First-principles data

| Crystal | Symmetry | Theory | dE_g/dT near 300 K (fixed lattice, r2SCAN phonons) [meV/K] |
|---|---|---|---|
| CaAl₂C₂ | P-3m1 | r²SCAN | -0.127 |